Calculated properties

According to SevenNet-l3i5 (machine-learned potential), CaGaH5 (calcium gallium hydride) (P21, monoclinic) ((001) biaxial strain, ε = +2%) (remark: without LO-TO splitting) has a top zone-centre optical mode of 2004 cm-1.